We ran HSE06 on the (100) surface of TiNb4 in C2/m (6.7 Å film) and found that its electronic DOS in a window of about ±0.2 eV centered on the Fermi energy is 0.859 states/eV per atom. When Cu₂HgSiS₃Se in Cm is calculated with MS0, the hole eff. mass (directional harmonic avg.) is 0.449 m_e.